Simulation summary

According to HSE06, a Si atom (bonded to 4 O at 1.61 to 1.62 Å; bonded to the added O; 3.4 Å into the amorphous SiO2 from the interface) at interstitial O (charge -1; spin moment 1 μB; 4.1 Å into the amorphous SiO2 from the interface) in a stack of SiO2 on Si(001) under 1.5% biaxial compression (remark: one small model of the interface; includes a wider rearrangement of the stack; atoms move off their sites; a lower structure may be missing) has an IAO-derived net atomic charge q(Si) in the ground state of 1.83 e.
According to HSE06, a Si atom (bonded to 1 H at 1.47 Å, 2 O at 1.62 to 1.76 Å and 1 Si at 2.31 Å; bonded to the added H; 0.2 Å into the Si0.75Ge0.25 from the interface) at interstitial H (charge +1; 0.4 Å into the amorphous SiO2 from the interface) in a stack of SiO2/Si0.75Ge0.25(001) strained to Si (remark: one small model of the interface; the alloy is an ordered stand-in; includes a wider rearrangement of the stack) has an IAO-derived net atomic charge q(Si) in the ground state of 1.07 e.